Simulation summary

Q: What does r2SCAN give for an O vacancy near the interface of the (001) face of monoclinic HfO$_{2}$ on amorphous SiO$_{2}$ (0.6 Å into the amorphous SiO2 from interface 1, total charge +2, reaction: H in the O vacancy + H on a nearby anion → the vacancy + H2) (remark: one path at one site in one model; only H's modes are counted, with one too many at the saddle; not checked against measurements)?
A: The zero-point correction to the forward barrier (with hydrogen) is -0.043 eV, the zero-point correction to the forward barrier (with deuterium) is -0.030 eV, the zero-point correction to the reverse barrier (with hydrogen) is 0.113 eV, the zero-point correction to the reverse barrier (with deuterium) is 0.080 eV, the zero-point correction to the reaction energy (with hydrogen) is -0.156 eV and the zero-point correction to the reaction energy (with deuterium) is -0.110 eV.